r2SCAN+rVV10 gives an isolated slab with 2 metal-atom layers built from bulk ferroelectric Pca21 HfO₂ in the (111) orientation (polar axis [001], clean surfaces, cell relaxed in plane, unrelaxed areas, surfaces named by the polarization before relaxation) (remark: not checked against measurements) a parent-crystal ΔE vs. bulk monoclinic (P21/c) of 44.8 meV per cation. r2SCAN on r2SCAN+rVV10 geometries gives a free-standing (001) film of 6 cation layers cut from polar orthorhombic (Pca21) Hf0.5Zr0.5O2 (polar axis c, Hf and Zr in alternate planes, with 1 × (O replaced by 2 F) on each face per 26 Å² cell, faces named by its polarization as cut) (remark: not checked against measurements) a parent-crystal ΔE vs. bulk monoclinic (P21/c) of 55.3 meV per cation. one-shot HSE06 on r2SCAN+rVV10 orbitals and geometries predicts that a free-standing (110) slab of tetragonal (P42/nmc) ZrO₂ with 3 cation layers (hkl relative to a 3.6 Å × 3.6 Å × 5.2 Å cell, unpassivated) (remark: not checked against measurements) has a parent-crystal ΔE vs. bulk monoclinic (P21/c) of 96.6 meV per cation.